DFT results

According to ωB97X-D3(BJ), the homogeneous gas-phase addition reaction Nb((CH3)3CN)(N(CH3)2)3 + HI → Nb((CH3)3CNH)(N(CH3)2)3I has a hydrogen–iodine distance across the broken bond in the product of 2.80 Å, a H–I Mayer bond order in the product (broken bond) of 0.00, a r_Nb–I (new bond, product geometry) of 2.88 Å, a Nb-I Mayer BO (bond formed, product) of 0.99, a r_H–N (new bond, product geometry) of 1.01 Å and a H-N Mayer BO (bond formed, product) of 0.91. According to ωB97X-D3(BJ), the pre-reactive complex for the protonolysis reaction TaI5 + CH3SH → Ta(CH3S)I4 + HI in the gas phase (in the singlet electronic state) has a hydrogen–iodine distance for the bond that the reaction forms of 3.07 Å and a Mayer bond order of the H–I bond formed in the reaction of 0.00. At the ωB97X-D3(BJ) level, the reactant complex of the gas-phase protolysis Hf(NH2)I3 + NH3 → Hf(NH2)2I2 + HI (singlet) shows a hydrogen–iodine distance for the bond that the reaction forms of 3.31 Å and a Mayer bond order of the H–I bond formed in the reaction of 0.00.